bare Ru(0001), surface Ru atom (bonded to 9 Ru, and to F of the adsorbate; level with the adsorbate-free surface's top heavy atom; one of 3 alike) beside intact adsorbed HfF4, coverage 0.99 per nm² | r2SCAN ΔSCF on r2SCAN+rVV10 geometries (remark: its lab check passed, but had no case like this) | Fermi-referenced Ru 3d5/2 XPS binding energy calibrated to a single measured peak: 279.82 eV | EB(Ru 3d5/2) − EB(substrate Ru 3d5/2): -0.17 eV | initial-state contribution to the Ru 3d5/2 core-level shift relative to the substrate peak: -0.10 eV | Ru 3d5/2 final-state shift vs. the substrate line: -0.07 eV